Simulation summary

Within HSE06@PBE, cadmium zinc sulfide (CdZnS2) (space group P-4m2, no. 115) (in the CdZnSe2 lattice) is found to have a computed band gap of 1.8 eV.